DFT results

According to DFT-r2SCAN, a neutral Cd vacancy (site 1 of 3) in Cd3HgS3Se [P3m1] (32-atom cell, from the pure elements) has a ΔE_f of 4.24 eV. At the PET-OMat-S (machine-learned potential) level, a neutral S antisite on the Sb site (next to 2 S and 4 Te) in a sheet of Sb4S3Te3 (20-atom cell, from the pure elements) shows a ΔE_f of 0.85 eV. According to PET-OMat-S (machine-learned potential), the neutral Pt self-interstitial in 1T-platinum(IV) selenide [P-3m1, #164] (under -2% of biaxial strain in the (0001) plane, 27-atom cell, Pt-rich) (remark: doubtful: it includes the strain energy of another functional's geometry) has a ΔE_f of 2.72 eV. At the PBE+D3 level, a neutral P-site vacancy (site 2 of 3) in Al6P5As [Pmm2, #25] (24-atom cell, from the pure elements) (remark: doubtful: it includes the strain energy of another functional's geometry) shows a ΔE_f of 4.44 eV. According to PET-MAD-S 1.6 (machine-learned potential), a neutral Ti antisite on the W site (next to 4 Nb, 6 Si and 2 W) in TiW2NbSi4 [Pmm2, #25] (32-atom cell, from the pure elements) has a ΔE_f of -1.12 eV. According to PET-MAD-S 1.6 (machine-learned potential), a neutral Sc-site vacancy in ScTaInC [P6_3mc, #186] (under +0.8% of biaxial strain in the (0001) plane, 32-atom cell, from the pure elements) has a ΔE_f of 4.06 eV. At the DFT-r2SCAN level, a neutral Al-site vacancy in aluminum orthotantalate [Pbcn, #60] (48-atom cell, from the pure elements) shows a ΔE_f of 13.20 eV. According to r2SCAN+D4, a neutral S vacancy (3-fold site) in Sb2S3 [R-3m] (under -0.5% of biaxial strain in the (0001) plane, 35-atom cell, Sb-rich) (remark: doubtful: it includes the strain energy of another functional's geometry) has a ΔE_f of 0.92 eV.